Computed values

We ran GGA-PBEsol on orthorhombic ordered Mg0.75Zn0.25S [Cmmm, No. 65] and found that its volume per atom is 17.0 Å^3/atom.